First-principles data

| Compound | Symmetry | Method | Remark | Formation enthalpy [eV/atom] |
|---|---|---|---|---|
| rhombohedral RbSbTe2 | R3m, rhombohedral | RPA@r2SCAN | doubtful: it includes the strain energy of another functional's geometry | -0.56 |
| orthorhombic Cu4CaSrO6 | Pmm2, orthorhombic | MACE-MPA-0 (machine-learned potential) | - | -1.48 |
| trigonal PtCo2Nb3Si3 | P3m1, trigonal | MS1 | doubtful: it includes the strain energy of another functional's geometry | -0.34 |
| hexagonal InTa4C2As | P-6m2, hexagonal | DFT-HSE06 | - | -0.62 |
| monoclinic PtRh6 | C2/m, monoclinic | optB88-vdW | doubtful: it includes the strain energy of another functional's geometry | 0.00 |
| rhombohedral SeS2 | R-3m, rhombohedral | SCAN | doubtful: it includes the strain energy of another functional's geometry | 0.26 |
| monoclinic TiMo2HfO8 | P2/m, monoclinic | DFT (LDA) | doubtful: it includes the strain energy of another functional's geometry | -2.87 |
| tetragonal AgCsC2 | P42/mmc, tetragonal | DFT-PBEsol | - | 0.42 |